Calculated properties

Crystal, Symmetry, Case, Functional, Remark, "Distance from the Au atom to its nearest neighbour, O (charge +3) [Å]", Displacement of the Au atom from the lattice site (charge +3) [Å]
cubic Y₂O₃, #206, "substitutional gold on the yttrium site, 24d Wyckoff site with 6 oxygen neighbors, average site–O distance 2.28 Å", HSE06, this charge state isn't settled, 2.00, 0.82